Simulation summary

crystal & space group & theory & remark & result \\
\hline
ordered Ga$_{0.8}$Al$_{0.2}$P & Imm2, orthorhombic & PBEsol & - & hole mass (harmonic mean over directions) 0.234 m_e; shear modulus (Hill average) 51.37 GPa; Young's modulus (Hill average) 128.4 GPa; Poisson's ratio (Hill average) 0.249; Vickers hardness (empirical estimate) 7.757 GPa; longitudinal speed of sound in a polycrystal 6.372 km/s \\
TlPbTeBr & R3m & MGGAC & - & hole mass (harmonic mean over directions) 0.363 m_e \\
MgZn3S2Te2 & R3m & vdW-DF3-opt1 & - & hole mass (harmonic mean over directions) 0.276 m_e \\
LiCu$_{2}$AsS$_{4}$ & I$\bar{4}$2m, tetragonal & r2SCAN+SOC & - & hole mass (harmonic mean over directions) 0.529 m_e \\
Zn$_{3}$Al$_{2}$Te$_{6}$ & R3, rhombohedral & r²SCAN & - & hole mass (harmonic mean over directions) 0.639 m_e \\
CsHSe & Ama2, orthorhombic & LDA & doubtful & hole mass (harmonic mean over directions) 0.901 m_e \\
CaAg$_{2}$Se$_{2}$ & I4/mmm, tetragonal & MS2 & doubtful & hole mass (harmonic mean over directions) 0.688 m_e \\
Mg$_{3}$Cd$_{2}$ZnS$_{6}$ & P3m1, trigonal & r²SCAN & - & hole mass (harmonic mean over directions) 0.654 m_e \\